We ran HSE03 on a neutral Si vacancy (3-fold site) in Sr3Si5 [P31m] (48-atom cell) and found that its D(E) averaged from about 0.4 eV below to about 0.4 eV above E$_F$ is 0.299 states/eV per atom.
We ran GGA-PBEsol on Cd at the Al position (site 2 of 2) in ordered Sc$_{4.5}$Al$_{1.5}$N [P$\bar{3}$m1] (1 in 6) and found that its D(E) averaged from about 0.4 eV below to about 0.4 eV above E$_F$ is 0.726 states/eV per atom.
We ran GGA-PBEsol on CeC3O6H3 [R3m] and found that its D(E) averaged from about 0.4 eV below to about 0.4 eV above E$_F$ is 0.506 states/eV per atom, its spin polarization near the Fermi level is 93.04 % and its maximum atom-resolved spin moment is 0.925 μ_B.
We ran r2SCAN+rVV10 on As at the Co position (next to 3 B) in Co$_{23}$B$_6$ [Fm$\bar{3}$m] (1 in 23) (remark: doubtful: it includes the strain energy of another functional's geometry) and found that its ΔE$_{sub}$ is 1.7 eV.
When a (001)-oriented HoVO$_4$ surface [I4$_1$/a] (11.1 Å film) is calculated with HSE, the E$_{vac}$ − E$_{CBM}$ is 4.0 eV.
We ran optB88-vdW on a (10$\bar{1}$0)-oriented ScHfP$_2$ surface [R$\bar{3}$m] (4.2 Å film) and found that its vacuum work function is 4.3 eV.
When the neutral Ga vacancy (14-fold site) in RuRh$_2$Ga$_3$ [P4/mmm] (24-atom cell) is calculated with r2SCAN+rVV10, the D(E) averaged from about 0.4 eV below to about 0.4 eV above E$_F$ is 0.471 states/eV per atom.
We ran r2SCAN+rVV10 on a neutral F vacancy defect in ZnBe2BaB2O6F2 [P-3, No. 147] (42-atom cell) and found that its calculated maximum gap around the Fermi energy is 3.777 eV and its calculated energy separation between the highest filled and lowest empty states is 1.258 eV.
We ran vdW-DF2 on Bi at the Mo position (next to 4 S and 2 Se) in Ta$_2$Mo$_3$S$_5$Se$_5$ [P1] (1 in 6) (remark: doubtful: it includes the strain energy of another functional's geometry) and found that its ΔE$_{sub}$ is 4.1 eV.
We ran rev-vdW-DF2 on RuNi$_2$Cu$_2$ [R$\bar{3}$m] and found that its calculated band gap is 0.0 eV.
When a (110)-oriented NiAu$_4$Zn$_3$ surface [P4/mmm] (4.4 Å film) is calculated with GGA-PBEsol, the vacuum work function is 4.8 eV.
We ran r²SCAN on chalcopyrite CdSiAs2 [I-42d] and found that its volume is 24 Å³/atom.